Calculated properties

HfTaSiGe [P2₁/m]; PET-OMat-S (machine-learned potential) (remark: without LO-TO splitting); top zone-centre optical mode 423 cm⁻¹
Pb4Ga4GeS12 [P-421c]; PET-OMAD-S (machine-learned potential) (remark: without LO-TO splitting); top zone-centre optical mode 396 cm⁻¹
Y3Ir3Sn [Cmcm]; MACE-MPA-0 (machine-learned potential) (remark: without LO-TO splitting); top zone-centre optical mode 180 cm⁻¹
SrV₁₀O₁₅ [Cmce], uniaxial strain ε = +2% along [010]; MACE-MPA-0 (machine-learned potential) (remark: without LO-TO splitting); top zone-centre optical mode 532 cm⁻¹
Hg₄PbSe₄Te [Imm2]; PET-OMat-S+D3(BJ) (machine-learned potential) (remark: without LO-TO splitting); top zone-centre optical mode 160 cm⁻¹
V2Pd2GeSi [Pmc21]; PET-OMat-S (machine-learned potential) (remark: without LO-TO splitting); top zone-centre optical mode 396 cm⁻¹
Ir7Co [Fm-3m]; DFT-PBEsol (remark: without LO-TO splitting); top zone-centre optical mode 222 cm⁻¹
MnMo₇ [P4/mmm]; PET-OMat-S (machine-learned potential) (remark: without LO-TO splitting); top zone-centre optical mode 255 cm⁻¹
Fe₈Co₄GaGe₃ [P-43m]; SevenNet-l3i5 (machine-learned potential) (remark: without LO-TO splitting); top zone-centre optical mode 255 cm⁻¹
Nb₂Co₈NiAl [P3m1]; SevenNet-0 (machine-learned potential) (remark: without LO-TO splitting); top zone-centre optical mode 364 cm⁻¹
As₂Sb₂Se₃Te₃ [Pm]; MACE-MPA-0 (machine-learned potential) (remark: doubtful: it relaxed to a cell whose proportions differ from the given one's by over 8%; without LO-TO splitting); top zone-centre optical mode 227 cm⁻¹
BeNi2Si [P4/mmm]; HSE12s (remark: without LO-TO splitting); top zone-centre optical mode 444 cm⁻¹
TiMo₅Al₂ [P-4m2]; hybrid DFT (HSE06) (remark: without LO-TO splitting); top zone-centre optical mode 351 cm⁻¹
Sc₄GaN₅ [I-4m2]; DFT-PBEsol (remark: without LO-TO splitting); top zone-centre optical mode 696 cm⁻¹
TiIr2B4 [Immm]; PET-OMat-S (machine-learned potential) (remark: without LO-TO splitting); top zone-centre optical mode 790 cm⁻¹
Y2Au3Si [Pmm2]; MACE-MPA-0 (machine-learned potential) (remark: without LO-TO splitting); top zone-centre optical mode 298 cm⁻¹
NaLi₂IrH₆ [P-3m1]; SG4 (remark: without LO-TO splitting); top zone-centre optical mode 2074 cm⁻¹
RbKNaAs [P6₃mc]; DFT (LDA) (remark: without LO-TO splitting); top zone-centre optical mode 165 cm⁻¹
LiBi₂NbSe₆ [C2/m]; SevenNet-l3i5 (machine-learned potential) (remark: without LO-TO splitting); top zone-centre optical mode 338 cm⁻¹
PbNbO₃ [Pm-3m]; MACE-MPA-0 (machine-learned potential) (remark: without LO-TO splitting); top zone-centre optical mode 409 cm⁻¹
Y₃O₄Br [P4/mmm]; MACE-MPA-0 (machine-learned potential) (remark: without LO-TO splitting); top zone-centre optical mode 546 cm⁻¹
Pd₄CoIr₇ [C2]; MACE-MPA-0 (machine-learned potential) (remark: without LO-TO splitting); top zone-centre optical mode 217 cm⁻¹
Hg₆S₅Te [R3]; PET-OMat-S (machine-learned potential) (remark: without LO-TO splitting); top zone-centre optical mode 251 cm⁻¹
Fe9Co2Pd [P4/mmm]; SevenNet-0 (machine-learned potential) (remark: without LO-TO splitting); top zone-centre optical mode 279 cm⁻¹
SrCd2YTe4 [P2/m]; MACE-MPA-0 (machine-learned potential) (remark: without LO-TO splitting); top zone-centre optical mode 139 cm⁻¹
MgTi₃Co₄ [R-3m]; SevenNet-0 (machine-learned potential) (remark: without LO-TO splitting); top zone-centre optical mode 280 cm⁻¹
CrV₃ [P4/nmm]; DFT-PBEsol (remark: without LO-TO splitting); top zone-centre optical mode 317 cm⁻¹
B1 niobium carbide; PET-OMat-S (machine-learned potential) (remark: without LO-TO splitting); top zone-centre optical mode 476 cm⁻¹; vs measured: zone-centre TO phonon 17 THz (zone-centre optical mode, TO and LO not distinguished)
VCu₇ [Fm-3m]; hybrid DFT (HSE06) (remark: without LO-TO splitting); top zone-centre optical mode 271 cm⁻¹
AlGaV₂O₈ [P-1]; PET-OMAD-S (machine-learned potential) (remark: without LO-TO splitting); top zone-centre optical mode 846 cm⁻¹
In3Ga3Sb2As4 [P3m1]; PET-MAD-S 1.6 (machine-learned potential) (remark: without LO-TO splitting); top zone-centre optical mode 260 cm⁻¹
Ru₅Mn₃ [I4/mmm]; DFT (r2SCAN) (remark: not the ground state; doubtful; without LO-TO splitting); top zone-centre optical mode 270 cm⁻¹